{"formula": "diamond cubic Si", "sg": "Fd-3m", "case": "Mg on Si's site, charge -1, spin 1/2, about C3v symmetry, nucleus: Si with 4 Si at 2.32 to 2.36 Å, 2.32 Å from the atom with the most spin, mean of 3 alike", "xc": "r²SCAN on HSE06 geometries", "site spin magnetisation (Voronoi-cell integration) [electrons]": 0.018}
{"formula": "4H-SiC", "sg": "P63mc", "case": "interstitial Co, 4H polytype, charge +1, spin 1, about C3v symmetry, nucleus: Si with 4 C at 1.86 to 1.93 Å and 1 Co at 2.52 Å, 2.52 Å from the atom with the most spin, mean of 3 alike", "xc": "DD-PBE0 on HSE06 geometries", "site spin magnetisation (Voronoi-cell integration) [electrons]": 0.002}